Computed values

Crystal & System & Functional & Remark & Result \\
\hline
bare Cu(111) slab & thiophene adsorbed, surface cell area 0.88 nm² & transition-state theory on optB88-vdW//r2SCAN+rVV10 & not checked against measurements & molecular desorption activation energy from the local Arrhenius slope at 250 °C 0.54 eV; log10 of the rate constant for non-dissociative desorption in s⁻¹ at 150 °C 9.4; log10 of the rate constant for non-dissociative desorption in s⁻¹ at 250 °C 10.6; log10 of the rate constant for non-dissociative desorption in s⁻¹ at 350 °C 11.4; log10 of the rate constant for non-dissociative desorption in s⁻¹ at 450 °C 12.0 \\
Cu at the Ru(0001)/TiN(001) coincidence interface & areal solute density 1/1.01 nm⁻², commensurate 16:11 surface cells, θ = 4.3°, ε(TiN) = 3.1%, -0.2% & PBEsol & not checked against measurements; an idealized interface, with no sites tried inside the TiN & segregation energy at the most stable site, relative to a substitutional site in bulk Ru (negative = favorable segregation) -1.39 eV \\